DFT results

- Rh (#225), Ar solute substituting for Rh at the 60° dislocation with Burgers vector 1/2⟨110⟩, b = 1/2⟨110⟩, line direction ⟨110⟩, slip plane (111), defect spacing of 8.0 Å along the line: RPBE on PBEsol geometries (remark: the same calculation in r2SCAN missed its lab check in other metals) defect–dislocation interaction energy, with attraction counted as positive 1.32 eV
- H-terminated Si(111) with one H per top-layer Si atom, etch step (*Si)GeBr3 + HF(g) → *SiH + GeBr3F(g) (HF breaking the last Ge-Si back bond), cell area 1.15 nm²: transition-state theory on r²SCAN+rVV10 (remark: this method missed its lab check on barriers; a lower path may exist) log10(rate/s⁻¹) per free site, from the gas at 1 Torr and 25 °C -29.9, log10(rate/s⁻¹) per free site, from the gas at 1 Torr and 250 °C -15.9, log10(rate/s⁻¹) per free site, from the gas at 1 Torr and 600 °C -8.3, log10(k/s⁻¹) from the adsorbed state at 25 °C -25.0, log10(k/s⁻¹) from the adsorbed state at 250 °C -9.3
- gaseous ZrBr4, name: zirconium tetrabromide: B2GP-PLYP-D3(BJ)//ωB97X-D3(BJ) vertical IE 10.66 eV
- O-site Cl in amorphous In-Zn mixed oxide ([In]:[Zn] = 5:1), O site originally coordinated by Zn (1.93 Å) and two In (2.10 and 2.14 Å): DD-PBE0 (remark: a learned potential made the glass; not checked against measurements; one site in one model) reaction energy for filling the oxygen vacancy with ½Cl2 (charge state 0 → +1, Fermi level at the CBM, negative if favorable) -2.58 eV, reaction energy for filling the oxygen vacancy with ½Cl2 (charge state +2 → +1, Fermi level at the CBM, negative if favorable) -1.69 eV
- oxygen–osmium neutral-atom pair in isolation, ΔE = E_pair − ΣE_atom, lowest electronic state identified: scalar-relativistic PBE0 (remark: not checked against measurements; lacks spin-orbit coupling, which matters here) interaction energy ΔE_int at 1.4 Å -2.784 eV, interaction energy ΔE_int at 1.5 Å -4.426 eV
- F/a-Al2O3 at 7.2 F atoms nm⁻², C atom (bonded to 3 H and O) of intact adsorbed MeOH, surface concentration Γ = 0.90 nm⁻²: HSE06 ΔSCF on r²SCAN+rVV10 geometries (remark: not checked against measurements; one small patch, and a learned potential made the glass; the surface is metastable, as it has a lower form) C 1s BE shift referenced to C with 3 H and one O as bonded neighbours in methanol vapour 1.21 eV
- reaction VOF(g) → VF(g) + O(g): ωB97M-V//ωB97X-D3(BJ) (remark: not checked against measurements; unsure, as CCSD(T) disagrees) energy required to break the bond at T = 0 K 6.28 eV
- bare Ru(0001), reaction HfCp2Cl2 → C10H9Cl2Hf* + H* (by C-H scission; HfCp2Cl2 = dichlorobis(cyclopentadienyl)hafnium), 1.01 nm² cell, gas at 10 Pa: transition-state theory on r²SCAN+rVV10 (remark: this method missed its lab check on sticking probabilities; a higher saddle may lie on the way; a lower path may exist; other bonds change too; with estimated vibrations) common logarithm of the rate coefficient for the reverse process (per second) at 250 °C 8.7, log10 of the probability of reaction per gas-surface collision at 250 °C 0.0
- free pair of neutral cadmium atoms, different orbitals for different spins, lowest state found: scalar-relativistic r²SCAN expectation value of the total spin-squared operator S² at r = 0.8 Å 2.01, expectation value of the total spin-squared operator S² at r = 0.9 Å 2.01, expectation value of the total spin-squared operator S² at r = 1 Å 2.01, expectation value of the total spin-squared operator S² at r = 1.1 Å 2.02, expectation value of the total spin-squared operator S² at r = 1.2 Å 2.02, expectation value of the total spin-squared operator S² at r = 1.3 Å 2.01
- reaction Al(dmap)(CH3)* → Al(dmap)* + CH3* on Al-terminated θ-CuAl2(001), dmap: 1-dimethylamino-2-propoxide: RPBE//rev-vdW-DF2 activation energy from the adsorbed reactant 0.69 eV
- alpha-quartz SiO2 (#154), Hg substitutional on Si, total magnetization (μB): 1 for q = +1, 0 for q = 0: r2SCAN meta-GGA (remark: it has rearranged away from the named sites; the same atoms are lower as another defect; from an extrapolated curve; such barriers missed their lab check, and real ones can be far lower) height of the crossing point above the initial-state minimum in the configuration coordinate diagram, hole capture at q = 0 0.07 eV, hole capture barrier from Marcus theory (initial charge state 0) 0.08 eV
- hexagonal MoTe2, C in an interstitial position: HSE06 hybrid DFT (remark: a lower state may be missing; a charge may not be stable; this method missed its lab check) trap level Et − Ev (2+/+) 0.16 eV, trap depth Ec − Et (2+/+) 1.05 eV, trap level Et − Ev (+/0) 0.22 eV, trap depth Ec − Et (+/0) 0.99 eV
- otherwise H-covered Ge(001)-2×1, with its top layer of Si, band of the bend of SiH bonded to two Ge (mixed with the bend of H bonded to two Si; the lower in wavenumber of 2 such; one mode per cell) at the reacting site after the step Cl* + H* → HCl(g) (with both atoms from the first of two neighbouring top atoms that aren't dimerised (SiH-Cl and SiH-H); each site atom also has an outer H), simulation cell of 2.6 nm²: DFT (PBEsol) (remark: the product may have lower forms) wave number (harmonic) 385 cm⁻¹
- amorphous mixed oxide of indium, gallium and zinc in the atomic proportions 1:3:6, O atom (bonded to 2 Ga and 1 Zn at 1.84 to 1.94 Å), undefected host, quenched structure no. 3: HSE06 on r²SCAN geometries (remark: such values missed their lab check; a learned potential made the glass) electric quadrupole coupling constant C_Q of the O-17 nucleus 5.79 MHz
- N on O's site in amorphous In-Ga oxide (In:Ga = 1:1), Fermi level at the conduction band minimum, against ½N2 and ½O2: HISS (remark: a learned potential made the glass; not checked against measurements, and a related check on crystals missed; a single hole may be bound too weakly) root-mean-square deviation of the formation energy from its site average, charge 0 0.18 eV
- CHC(a) → CH(a) + C(a), NiAl(110), Al/Ni termination: harmonic transition-state theory on rev-vdW-DF2 (remark: this method missed its lab check on barriers; the saddle has no imaginary mode on a rigid slab) log10 k_fwd (s⁻¹) at 200 °C -2.5, log10 k_fwd (s⁻¹) at 300 °C 0.2, log10 k_fwd (s⁻¹) at 400 °C 2.1, log10 kb (s⁻¹ per site, unit coverages) at 300 °C 2.9
- gas-phase dissociative ionization e⁻ + Ru(acac) → Ru + acac⁺ (rearranged) + 2 e⁻, acac: acetylacetonato: CCSD(T)//ωB97X-D3(BJ) (remark: not checked against measurements; a ground state's spin is unsure; an atom's spin-orbit lowering may be too small) 0 K thermochemical threshold energy 11.69 eV
- ethanethiol on the bare RuO2(110) surface, molecular adsorption, coverage 0.85 nm⁻²: vdW-DF2 (remark: at best metastable, as a reacted form is lower in r2SCAN+rVV10) length of the shortest adsorbate-to-surface S-Ru bond 2.52 Å
- Ir(111), with a quarter layer of O in fcc hollows (2×2), C atom (bonded to 3 H and C; one of 2 alike) of intact adsorbed AlMe2(OiPr), coverage 0.98 per nm²: PBEsol ΔSCF on r²SCAN+rVV10 geometries (remark: its lab check passed, but had no case like this; at best metastable, as a reacted form is lower) C 1s core-electron binding energy (CEBE) from EF on a scale anchored to one measured line 283.84 eV
- amorphous InGaZnO4 with a surface OH concentration of 6.9 per nm², reaction O-AlMe2* + H2O → O-AlMe(OH)* + CH4 (co-reactant's ligand exchange; following O-H* + AlMe3 → O-AlMe2* + CH4; the grafted Al is bonded to one O and one OH of the surface), surface supercell of 1.16 nm²: transition-state theory on RPBE//r²SCAN+rVV10 (remark: r2SCAN+rVV10 missed its lab check on barriers; one patch of a glass that a learned potential made; other bonds change too; the barrier may be largely the molecule's release from another site) log10(rate/s⁻¹) per free site from the gas at 1 Torr, 100 °C -10.2, log10(rate/s⁻¹) per free site from the gas at 1 Torr, 200 °C -7.8, log10(rate/s⁻¹) per free site from the gas at 1 Torr, 300 °C -6.3, log10(rate/s⁻¹) per free site from the gas at 1 Torr, 400 °C -5.1, log10(k/s⁻¹) from the adsorbed state at 100 °C -1.5, log10(k/s⁻¹) from the adsorbed state at 200 °C 1.4
- Cr(CO)6 adsorbed on monolayer MoS2 (freestanding), molecular adsorption, coverage 0.72 nm⁻²: RPBE-D3//r²SCAN+rVV10 (remark: not checked against measurements) E_ads (negative for stable adsorption) -0.40 eV
- neon–palladium neutral-atom pair in isolation, ΔE = E_pair − ΣE_atom, lowest electronic state identified: scalar-relativistic PBE0 (remark: not checked against measurements) interaction energy ΔE_int at 1.1 Å 45.70 eV, interaction energy ΔE_int at 1.2 Å 28.73 eV, interaction energy ΔE_int at 1.3 Å 18.01 eV, interaction energy ΔE_int at 1.4 Å 11.29 eV, interaction energy ΔE_int at 1.5 Å 7.099 eV, interaction energy ΔE_int at 1.6 Å 4.485 eV
- ZrHfO4 (#65), B in an interstitial position, chemical potentials referenced to the elemental phases: HSE06 hybrid DFT (remark: a lower state may be missing; an unsure finite-size correction; not checked against measurements) E_f(q = -5, EF = E_VBM) 28.01 eV
- RP-type layered perovskite Ca3Sn2O7, fully relaxed, space group Cmc2_1, axes of the ideal Ruddlesden-Popper cell with a ≤ b: DFT (PBEsol) (remark: the same calculation in PBEsol on the r2SCAN+rVV10 structure missed its lab check) optical relative permittivity parallel to a 4.17, relative permittivity at optical frequencies for E ∥ b 4.17, optical dielectric constant along the c axis 4.07